In₆RuMg₁₂ [R3̄] | DFT (r2SCAN) | Ru 4d orbital occupancy per atom 7.9 | ruthenium 4d band centre (filled states only, Fermi level at zero) -1.92 eV | In 5s orbital occupancy per atom 1.5 | indium 5s band centre (filled states only, Fermi level at zero) -5.86 eV | In 5p orbital occupancy per atom 3.2 | indium 5p band centre (filled states only, Fermi level at zero) -3.00 eV
K4YNp3S8 [R-3m] | r²SCAN+rVV10 | S 3p orbital occupancy per atom 4.8 | mean energy of the filled sulfur 3p states measured from the valence band edge -3.33 eV
CuUAsN [P4/nmm] | DFT (r2SCAN) | U 6d orbital occupancy per atom 2.0 | uranium 6d band centre (filled states only, Fermi level at zero) -4.40 eV | U 5f orbital occupancy per atom 2.8 | uranium 5f band centre (filled states only, Fermi level at zero) -1.60 eV | Cu 3d orbital occupancy per atom 9.7 | copper 3d band centre (filled states only, Fermi level at zero) -3.29 eV
Zn₉AgRu₂ [P4/mmm] | DFT (r2SCAN) | Ru 4d orbital occupancy per atom 8.1 | ruthenium 4d band centre (filled states only, Fermi level at zero) -2.11 eV | Ag 4d orbital occupancy per atom 9.9 | silver 4d band centre (filled states only, Fermi level at zero) -5.63 eV | Zn 3d orbital occupancy per atom 10 | zinc 3d band centre (filled states only, Fermi level at zero) -7.73 eV
In₇Sr₂Si [P4̄m2] | DFT (r2SCAN) | In 5s orbital occupancy per atom 1.1 | indium 5s band centre (filled states only, Fermi level at zero) -5.95 eV | In 5p orbital occupancy per atom 2.3 | indium 5p band centre (filled states only, Fermi level at zero) -3.15 eV | Si 3p orbital occupancy per atom 2.8 | silicon 3p band centre (filled states only, Fermi level at zero) -2.93 eV
Bi₂ScNaK₂ [Ibam] | r²SCAN+rVV10 | K 3p orbital occupancy per atom 6.0 | mean energy of the filled potassium 3p states measured from the valence band edge -14.78 eV | Sc 3d orbital occupancy per atom 1.6 | mean energy of the filled scandium 3d states measured from the valence band edge -1.12 eV | Bi 6s orbital occupancy per atom 1.8 | mean energy of the filled bismuth 6s states measured from the valence band edge -9.83 eV
Ag₂GeSiSe₄ [Pmn2₁] | r²SCAN+rVV10 | Se 4p orbital occupancy per atom 4.6 | mean energy of the filled selenium 4p states measured from the valence band edge -3.05 eV
Cu₂CaSr₂TlO₇ [P4/mmm] | DFT (r2SCAN) | O 2p orbital occupancy per atom 5.2 | oxygen 2p band centre (filled states only, Fermi level at zero) -2.44 eV
Mo₄SrO₁₂ [Im3̄m] | r²SCAN+U | Mo 4d orbital occupancy per atom 3.4 | molybdenum 4d band centre (filled states only, Fermi level at zero) -5.52 eV | O 2p orbital occupancy per atom 4.8 | oxygen 2p band centre (filled states only, Fermi level at zero) -4.27 eV
CuNi₄Nb [F4̄3m] | DFT (r2SCAN) | Nb 4d orbital occupancy per atom 4.4 | niobium 4d band centre (filled states only, Fermi level at zero) -3.22 eV | Ni 3d orbital occupancy per atom 8.8 | nickel 3d band centre (filled states only, Fermi level at zero) -2.38 eV | Cu 3d orbital occupancy per atom 9.7 | copper 3d band centre (filled states only, Fermi level at zero) -3.15 eV
OsKRb₂O₄ [I4/mmm] | DFT (r2SCAN) | Rb 4p orbital occupancy per atom 6.0 | mean energy of the filled rubidium 4p states measured from the valence band edge -11.02 eV | K 3p orbital occupancy per atom 5.9 | mean energy of the filled potassium 3p states measured from the valence band edge -14.18 eV | Os 5d orbital occupancy per atom 5.4 | mean energy of the filled osmium 5d states measured from the valence band edge -4.70 eV
Ga₄Ti₂Lu [I4/mmm] | DFT (r2SCAN) | Lu 5d orbital occupancy per atom 2.3 | lutetium 5d band centre (filled states only, Fermi level at zero) -2.48 eV | Lu 4f orbital occupancy per atom 14 | lutetium 4f band centre (filled states only, Fermi level at zero) -4.87 eV | Ti 3d orbital occupancy per atom 2.9 | titanium 3d band centre (filled states only, Fermi level at zero) -1.56 eV